Calculated properties

Pb7S8Sn (P4/mmm), As substitutional on S (As_S) (site 3 of 4), 1 out of 16 | r²SCAN (remark: doubtful) | energy of substitution 1.7 eV
ordered TiCo2Ga0.5Al0.5 (P4/mmm) | BEEF-vdW | D(E) averaged from about 0.4 eV below to about 0.4 eV above EF 0.513 states/eV per atom | spin polarisation near the Fermi level 56.89 % | largest atomic spin magnetic moment 0.615 Bohr magnetons
CsKSe (P4/nmm) | PBEsol | atomic volume 38 Å^3/atom
AlAsGaInSb2 (P1) | HSE12 (remark: doubtful: it includes the strain energy of another functional's geometry) | energy relative to the composition-weighted average of Ga2AlAsSb2 and In2AlAsSb2 in their Cm forms -4.848 meV/atom